Computed values

When BiNbHf2 (#123) is calculated with r²SCAN, the spectral position of the reflectivity minimum is 510 nm and the reflectivity at the dip is 47 %.
When Eu2ZnN2 (I4/mmm) is calculated with r²SCAN, the ΔE_f is -0.92 eV per atom.